Calculated properties

Formula & Symmetry & Case & Method & Remark & Result \\
\hline
silicon carbide (SiC) & #186 & N_Si at the C-core 30° Shockley partial in the basal plane, 4H polytype, Burgers vector 1/3⟨1-100⟩, line along ⟨11-20⟩, glide plane (0001), core structure: glide set, with its core atoms paired along the line, one defect per 12.3 Å of line & r²SCAN & not checked against measurements & core-site defect level (+1/0) above bulk E$_{v}$ 0.58 eV; core-site defect level (0/-1) above bulk E$_{v}$ 1.71 eV; +1/0 charge-state transition energy in the bulk crystal, away from the dislocation, referenced to the bulk valence band edge 1.33 eV; 0/-1 charge-state transition energy in the bulk crystal, away from the dislocation, referenced to the bulk valence band edge 1.83 eV \\
gallium arsenide (GaAs) & #216 & substitutional Si on the Ga site at the Ga-core vacancy-type Frank partial, Burgers vector b = 1/3⟨111⟩, dislocation line ∥ ⟨110⟩, stacking fault plane (111), most stable core found, defect spacing along the line 16.0 Å & r²SCAN & not checked against measurements; includes the potential of a charged line, which depends on the cell & core-site defect level (+1/-1) above bulk E$_{v}$ 0.65 eV \\
aluminum arsenide (AlAs) & #216 & Mn_Al at the Al core of the perfect 60° dislocation, Burgers vector 1/2⟨110⟩, line along ⟨110⟩, glide plane (111), core structure: glide set, with a 5/7 ring and a single period, one defect per 16.1 Å of line & r²SCAN & not checked against measurements; includes the potential of a charged line, which depends on the cell & core-site defect level (0/-1) above bulk E$_{v}$ 1.03 eV \\